HSE06 on r²SCAN geometries gives lanthanum interstitial in amorphous AlN (lowest-energy site per supercell, averaged over supercells) (remark: not checked against measurements; a learned potential made the glass) a (+3/+1) defect level above the top of the valence band of 1.70 eV.

optB88-vdW//rev-vdW-DF2 predicts that SiHF₂/MoSi₂(10-11) (hexagonal phase, Si termination) (remark: the same calculation in rev-vdW-DF2 missed its lab check; the surface itself rearranges; a pose with a barely broken bond is lower; some starts fell apart, so it may be short-lived) has a formation energy w.r.t. HF(g) + SiH₄(g) + H₂(g) of -3.06 eV.

PBEsol ΔSCF on r²SCAN+rVV10 geometries predicts that a surface Hf atom (bonded to 6 O, and to O of the adsorbate; 1.6 Å below the adsorbate-free surface's top heavy atom) beside intact adsorbed SiMe3(OMe) on hydroxylated monoclinic HfO₂(-111) surface (2.3 terminal OH/nm², 2.3 bridging OH/nm²) (at a coverage of 0.76/nm²) (remark: its lab check passed, but had no case like this; at best metastable, as a reacted form is lower; less sure for a transition metal in a compound) has a ΔBE(Hf 4f7/2) vs. the substrate peak of 0.25 eV.

r²SCAN predicts that tetragonal P42/nmc HfO₂ with Sc substituting 12.5% of the cation sites and charge-compensating vacancies on 3.12% of the O sites (in-plane lattice fixed to the polar phase's (111) plane at +2% biaxial strain, most stable orientation of this phase, one Hf₂₈Sc₄O₆₂ special quasirandom structure) (remark: not checked against measurements; the tetragonal cell is distorted, and is tetragonal only on average) has a min(a_pc, b_pc, c_pc) of 5.072 Å, an intermediate pseudocubic lattice parameter of 5.109 Å and a max(a_pc, b_pc, c_pc) of 5.192 Å.

r²SCAN gives the F–F complex (F_O–F_O) in quartz (silicon dioxide) in P3₂21 (charge state 0) (remark: such values missed their lab check; the frozen core may make Si's shifts 10 to 20% too large) an initial-state ΔBE(Si 2p) vs. defect-free crystal (single atom at r = 1.2 Å from defect center) of -0.20 eV, an initial-state ΔE_B(Si 2p), defective minus perfect crystal, for a single atom 3.1 Å from the defect centre (lower signed value of 2 site types there) of -0.43 eV, a Si 2p BE shift vs. defect-free bulk in the initial-state approximation (single atom 3.1 Å from the defect centre, higher-valued of 2 environments at this distance) of 0.19 eV and an initial-state ΔBE(Si 2p) vs. defect-free crystal (single atom at r = 4.4 Å from defect center) of 0.15 eV.

PBEsol at r²SCAN's lattice gives B on Si's site next to Bi on Si's site in diamond cubic Si in Fd-3m (charge 0, C3v symmetry) a mean bond length d_B–Si from the defect B to its 3 nearest Si atoms (64-atom host supercell, 1×1×1 k-mesh) of 2.058 Å.

transition-state theory on CCSD(T)//ωB97M-V predicts that the gas-phase reaction SeHCl → Se + HCl (remark: not checked against measurements; the products need a change of spin) has a log10[k∞(200 °C)/s⁻¹] of -8.4, a log10[k∞(300 °C)/s⁻¹] of -4.6 and a log10[k∞(400 °C)/s⁻¹] of -1.9.

r²SCAN+rVV10 predicts that the reaction O-H* + TiCl4 → O-TiCl3* + HCl (first ligand exchange) on hydroxylated wurtzite ZnO(10-10), with 3.0 terminal OH, 3.0 bridging OH and 3.0 H2O per nm² (1.34 nm² surface cell) (remark: this method missed its lab check on barriers; a lower path may exist; other bonds change too) has an energy barrier measured from the adsorbed state of 0.91 eV, a saddle-point energy relative to the separated reactants of -0.72 eV, a reverse reaction barrier relative to the adsorbed product state of 0.75 eV and an overall energy barrier including desorption (largest rise from any state to a later one) of 0.91 eV.

HSE06 predicts that Ta incorporated on the Cd sublattice in zinc-blende cadmium sulphide in F-43m has an emission linewidth at 300 K for hole capture by the +2 charge state of 0.44 eV.

r²SCAN predicts that a Ga atom (bonded to 4 O; 3.89 Å from the defect) at an O vacancy (charge 0; the missing O was bonded to 2 In and 1 Ga; nearest metals Ga at 1.6 Å, In at 1.7 Å, In at 2.5 Å, In at 3.5 Å and In at 3.5 Å) in amorphous phase of InGaZnO₄ (270 K/ps quench) (remark: such values missed their lab check; a learned potential made the glass; the sign means little, as η is near 1) has a gallium-71 quadrupolar coupling C_Q of 17.6 MHz and an EFG asymmetry parameter η of 0.95.

r²SCAN on r²SCAN+rVV10 geometries predicts that a C atom (bonded to 3 H and C; C-C 1.48 Å) of intact adsorbed acetylacetone (enol) on bare β-Si₃N₄ (0001) surface (at a coverage of 0.67/nm²) (remark: the surface is metastable, as it has a lower form; at best metastable, as a reacted form is lower) has a ground-state partial charge on C from Bader analysis of 0.01 e, a Bader charge on core-ionised C, counting the hole's positive charge of -1.16 e and a gain in QTAIM electron population of the adsorbate due to the core hole (exaggerates the charge transfer) of 0.22.

PBEsol gives Pca2₁ Hf₀.₅Zr₀.₅O₂ with 6.25% Y on cation sites, compensated by vacancies on 1.56% of O sites (ε = +3% (biaxial), (111) film, Hf₁₅Zr₁₅Y₂O₆₃ SQS supercell, uniform P reversal along the tetragonal-mediated path) (remark: not checked against measurements; the tetragonal structure is distorted) a ferroelectric switching energy barrier of 12.5 meV per formula unit, a total energy change on polarization reversal with the dopant configuration frozen of 7.3 meV per formula unit and a c-axis spontaneous polarization, half the polarization change on switching of 38.4 μC/cm².

RPBE//rev-vdW-DF2 gives the dissociation of SiH₄* into SiH₃* and H* on the Si-terminated C54 TiSi₂(111) surface precovered with 7.3 Cl atoms/nm² (surface cell area 1.36 nm²) (remark: the surface itself rearranges; the layer rearranges into a lower form than its reference; the layer has a lower arrangement that the search missed; counts from the reactant's rearranged layer; the top may be too high, as its layer is in a higher form than the reactant's; may include a further rebuilding of the surface; the reactant is unbound in this method, so this means little) an activation energy from the adsorbed reactant of 1.00 eV.

r²SCAN ΔSCF predicts that an In atom (with a share of the trapped electrons; neighbours O at 2.10, 2.10 and 2.20 Å; nearest metal Ga at 2.60 Å; 2.92 Å from the defect) at interstitial H (charge -1; as a hydroxyl; nearest metals Ga at 2.5 Å, In at 2.6 Å, In at 2.8 Å, In at 2.9 Å and In at 3.0 Å) in non-crystalline In-Ga oxide of metal composition In:Ga = 1:1 (remark: not checked against measurements; a learned potential made the glass; metals trap two of the electrons, and in HSE06 such forms are almost never as stable as charge +1; includes a lasting rearrangement of the glass; without the cell's charged background, about 0.2 eV higher per unit of positive charge) has an In 3d core-level shift (CLS) from the mean In binding energy in the pristine film of -0.58 eV.

transition-state theory on optB88-vdW//r²SCAN+rVV10 gives the reaction MoOF4 → MoOF3* + F* on bare TiN(100) (1.16 nm² cell, gas at 10 Pa) (remark: r2SCAN+rVV10 missed its lab check on sticking probabilities) an Arrhenius activation energy E_a with the adsorbed state as initial state, T = 250 °C of 0.93 eV, a log10 of the forward rate constant from the adsorbed state (s⁻¹) at 250 °C of 3.6, a base-10 logarithm of the reverse rate coefficient in s⁻¹ at 250 °C of 0.2 and a log10 of the site-normalized forward reaction rate in s⁻¹ at 250 °C, treating the reaction as irreversible of 3.5.

PBEsol ΔSCF on r²SCAN geometries gives Zn incorporated on the Al sublattice in aluminum nitride (AlN) (charge -1, atom: N with 3 Al at 1.84 to 1.85 Å and 1 Zn at 2.02 Å, 2.0 Å from the defect) (remark: such values missed their lab check) a change in nitrogen 1s binding energy from its perfect-crystal value of -0.99 eV.

r²SCAN+rVV10 predicts that one Ir adatom at the A step of Rh(111), the step with a square microfacet (remark: this method missed its lab check on barriers; the adatom is metastable, as it's lower once it enters or rearranges the surface; the slab's magnetism may be an artefact) has an activation energy for adatom hopping on the upper terrace of 0.233 eV, a hop barrier for an adatom attached at the step's foot, moving along the step of 0.901 eV, a step-edge crossing barrier for a downward hop, referenced to the adatom at the upper edge of 0.671 eV, an ES barrier for descent by hopping, E_saddle(step) − E_saddle(terrace) of 0.416 eV, a push-out barrier for step descent, from the upper edge of 0.160 eV and an excess energy of the exchange-descent transition state over the terrace-diffusion transition state of -0.095 eV.

HSE06 on r²SCAN+rVV10 geometries gives a free-standing (011) film of 8 cation layers cut from polar orthorhombic (Pca21) Hf0.5Zr0.5O2 (polar axis c, Hf and Zr in alternate planes, with 1 × (Cl⁻ added on the positive face and H⁺ added on the negative face) per 37 Å² cell) (remark: not checked against measurements; sensitive to the arrangement of H; the k-mesh can miss a band edge) a bulk-referenced electron affinity (positive polarization face) of 3.91 eV and an EA (bulk band edge, negative polar face) of 1.08 eV.

PBEsol predicts that Mg on C's site in C in Fd-3m (charge -2) (remark: from a small supercell, whose images affect the defect strongly) has a Mg self-force constant (same in all directions) of 32.0 eV/Å².

scalar-relativistic LDA gives an isolated pair of neutral He and Si atoms (lowest electronic state found, relative to the separate atoms) (remark: not checked against measurements) an interatomic potential at 0.6 Å of 65.58 eV, an interatomic potential at 0.7 Å of 38.81 eV, an interatomic potential at 0.8 Å of 23.08 eV, an interatomic potential at 0.9 Å of 13.80 eV, an interatomic potential at 1 Å of 8.323 eV and an interatomic potential at 1.1 Å of 5.072 eV.

LDA predicts that Pca2₁ Hf₀.₅Zr₀.₅O₂ with 6.25% Sc on cation sites, compensated by vacancies on 1.56% of O sites (ε = 0% (biaxial), (001) film, Hf₁₅Zr₁₅Sc₂O₆₃ SQS supercell, uniform P reversal along the tetragonal-mediated path) (remark: the same calculation in r2SCAN+rVV10 missed its lab check; real films switch at far lower fields) has an intrinsic coercive field for forward switching, from the steepest slope of the energy path of 11.0 MV/cm and an intrinsic coercive field from the maximum slope of the switching path, backward of 10.6 MV/cm.

ωB97M-V/C-PCM//B3LYP-D4 gives the aqueous cleavage of the Si-O bond of SiF3-OSi(NH2)3 (a cluster model of silicon oxynitride) by water (helped by H3PO4) (3 further explicit waters, etchant at 1 mol/L, associative path) (remark: this method missed its lab check; no saddle was found, so a constrained structure stands in for it) a Gibbs free energy change at 25 °C from the separated reactants to transition state 1 (Si-O bond-forming step) of 21.4 kJ/mol.

r²SCAN+rVV10 predicts that regular zinc-oxygen bond near the interface of amorphous SiO₂ on amorphous InGaZnO₄ (0.6 Å into the amorphous SiO2 from interface 1, total charge 0, reaction: Zn-O + HCl → Zn-Cl + H-O) (remark: one path at one site in one model; not checked against measurements) has a ΔE_IS vs. neutral site + HCl(g) of -0.35 eV, a saddle-point energy relative to the neutral site and HCl at infinite separation of 2.16 eV and a final-state energy relative to the isolated neutral site and gas-phase HCl of 1.78 eV.

HSE06+rVV10 on r²SCAN+rVV10 geometries predicts that isolated Mo atom on a suspended pristine 1H-WS₂ monolayer (remark: the same calculation in r2SCAN+rVV10 missed its lab check; a lower state that displaces an atom of the sheet isn't counted) has a binding energy at the most stable site, relative to the free atom (positive = bound) of 0.79 eV.

transition-state theory on rev-vdW-DF2//r²SCAN+rVV10 predicts that the reaction C5H13O2Si* + H2O → C5H14O2Si + OH* at a full inhibitor layer of trimethoxy(propyl)silane (bound by Si(nPr)(OMe)3 → SiC5H13O2* + CH2O* + ½ H2; 2.0 per nm²) on Mo(110) (clean surface) (1.54 nm² supercell, gas pressure 10 Pa) (remark: r2SCAN+rVV10 missed its lab check on layers' densities and losses; other bonds change too; the loss may only thin the layer; the saddle may be that of another motion) has a log10(r_net / s⁻¹) per site at 150 °C, competing reactions neglected of -7.2, a log10(r_net / s⁻¹) per site at 250 °C, competing reactions neglected of -3.2, a log10(r_net / s⁻¹) per site at 350 °C, competing reactions neglected of -0.6 and a log10(r_net / s⁻¹) per site at 450 °C, competing reactions neglected of 1.0.

HSE06 (relaxed in HSE06) predicts that interstitial Cl in amorphous In-Ga oxide (In:Ga = 1:5) (Fermi level at the conduction band minimum, against ½Cl2) (remark: a learned potential made the glass; not checked against measurements) has a formation energy standard deviation among defect sites, charge -1 of 0.39 eV.

r²SCAN+rVV10 predicts that polar orthorhombic (Pca21) HfO2 with La on 12.5% of the cation sites and Nb on 12.5% of the cation sites (stress-free, one quasi-random Hf24La4Nb4O64 cell) (remark: not checked against measurements) has an a of 5.289 Å, a cell length b of 5.092 Å and a c-axis lattice constant of 5.116 Å.

LC-ωPBE predicts that an N dangling bond (backed by three Ga) near the interface of Si3N4 on the polar faces of Al0.25Ga0.75N (0.9 Å into the Al0.25Ga0.75N from interface 2, the N face, (000-1), of Al0.25Ga0.75N against Si3N4, total charge 0, reaction: N• + H2 → N-H + H) (remark: one path at one site in one model; the released atom ends up bonded, not free; the start is hardly a minimum; not checked against measurements) has an energy change from the isolated neutral dangling bond and gaseous H₂ to the initial state of 0.77 eV.

RPBE predicts that Mn incorporated on the Al sublattice in nickel monoaluminide (NiAl) in Pm-3m has an on-site magnetic moment of the Mn point defect, component along the net moment of the supercell of 3.46 μB.

LC-ωPBE-D3(BJ)/SMD//B3LYP-D4 predicts that the aqueous reaction H2O2 + SiH2(SiH3)2 → H2O + SiH2(SiH3)(OSiH3) (undissociated molecules at 1 mol/L in pure water, no explicit solvent) (remark: checked against only a few measurements) has a reaction free energy at 25 °C of -479.0 kJ/mol.

harmonic transition-state theory on RPBE//rev-vdW-DF2 predicts that the H-transfer step from adsorbed C₂H₆ to the Pt(111) surface, C₂H₆* → C₂H₅* + H* has a log10(k_rev/s⁻¹) at 300 °C, per site at unit coverages of 6.4 and a log10 of the reactive sticking coefficient at 300 °C of -11.2.

harmonic transition-state theory on RPBE//rev-vdW-DF2 predicts that the reaction tmeda* → CH3N(CH3)CH2CHN(CH3)CH3* + H* on Ni(111) (tmeda: tetramethylethylenediamine) (remark: the reactant is unbound in this method, so this means little) has a log10 of the forward rate constant in s⁻¹ at 200 °C of 10.4, a log10 of the forward rate constant in s⁻¹ at 300 °C of 11.1 and a log10 of the forward rate constant in s⁻¹ at 400 °C of 11.6.